DFT results

orthorhombic W2Al3Ge in Amm2 by HSE (remark: doubtful: it includes the strain energy of another functional's geometry) → mixing energy relative to WGe2 and WAl2 in the I4/mmm structure -32.37 meV atom⁻¹